First-principles data

1. HfPdCuIn in F-43m, +4.5% biaxial strain in the (110) plane: SevenNet-l3i5 (machine-learned potential) elastic strain energy 28.51 meV per atom, average in-plane normal stress (+ tensile, − compressive) 5.543 GPa
2. TaNiCo4 in F-43m: PET-OMat-S (machine-learned potential) frequency of the lowest Γ-point optical mode (negative values denote imaginary frequencies) 74.50 cm^-1